DFT results

crystal & space group & experiment & method & result \\
\hline
AcNiO₃ & Pm-3m & - & r2SCAN meta-GGA & calculated band gap 0.00 eV \\
CuVCl₃ & P-6c2 & - & r2SCAN+rVV10 & volume 20.3 Å³/atom \\
Na₄ScO₂F₃ & R-3m & - & r2SCAN meta-GGA & volume 11.8 Å³/atom \\
La2SnS5 & Pbam & - & r2SCAN meta-GGA & electronic permittivity by r2SCAN 9.81 \\
Cs₃BAs₂ & C2/c & - & r2SCAN meta-GGA & energy of formation -0.54 eV/atom \\
NbRuAs & Pnma & - & DFT (PBE) & net moment 0.00 μB/atom \\
HgCr(BF4)2 & P-1 & - & r2SCAN+rVV10 & largest atomic moment 2.91 μB; magnetisation 0.00 T; lead of parallel spins over the best other order -130 meV per magnetic atom \\
LiMn(O₂)(PO₄) & C2/m & - & r2SCAN+U & density 3.30 g/cm³; energy above competing phases 118 meV/atom; states at Fermi level 0.10 per eV per atom \\
Tl₂BeSe₄ & I-42m & - & r2SCAN+rVV10 & volume 26.3 Å³/atom \\
Li₂MnS₂ & I2₁2₁2₁ & - & DFT (PBEsol) & density 2.56 g/cm³ \\
Ba₂PaMoO₆ & Fm-3m & - & r2SCAN+U & energy of formation -3.26 eV/atom \\
PtPoO₄ & P2₁/c & - & r2SCAN+rVV10 & volume 13.0 Å³/atom \\
SrCdBi2 & I4/mmm & - & r2SCAN+rVV10 & volume 30.9 Å³/atom \\
Sr₂AsF & I-42d & - & r2SCAN meta-GGA & density 4.23 g/cm³; energy above competing phases 244 meV/atom; cohesive energy 4.02 eV/atom \\
Mn5P3 & Imm2 & - & r2SCAN meta-GGA & net moment 0.54 μB/atom \\
titanium trichloride & Cmcm & TiCl3 (phase not stated): formation enthalpy -172.3 kcal/mol (298 K, reduction equilibria) & DFT (PBE) & energy of formation -1.59 eV/atom \\